Computed values

Calculations on orthorhombic In3AgPd2Y2La (space group Amm2, no. 38) with r2SCAN yield an elastic stiffness constant C11 of 98.3 GPa, an elastic stiffness constant C12 of 74.2 GPa, an elastic stiffness constant C13 of 69.5 GPa, an elastic stiffness constant C22 of 124 GPa, an elastic stiffness constant C23 of 54.4 GPa and an elastic stiffness constant C33 of 132 GPa.
Calculations on orthorhombic calcium pyrotantalate (space group Cmcm, no. 63) with r2SCAN yield an elastic stiffness constant C11 of 363 GPa, an elastic stiffness constant C12 of 70.3 GPa, an elastic stiffness constant C13 of 106 GPa, an elastic stiffness constant C22 of 229 GPa, an elastic stiffness constant C23 of 84.8 GPa and an elastic stiffness constant C33 of 265 GPa.
Calculations on orthorhombic silver indium disulfide with r2SCAN yield an elastic stiffness constant C44 of 13.9 GPa, an elastic stiffness constant C55 of 12.2 GPa and an elastic stiffness constant C66 of 14.1 GPa.
With r2SCAN, we obtain for Ca2B2O5 (space group P21/c) an elastic stiffness constant C44 of 46.4 GPa, an elastic stiffness constant C55 of 32.2 GPa, an elastic stiffness constant C66 of 35.2 GPa, an elastic stiffness constant C15 of -2.7 GPa, an elastic stiffness constant C25 of -0.3 GPa and an elastic stiffness constant C35 of 10.5 GPa.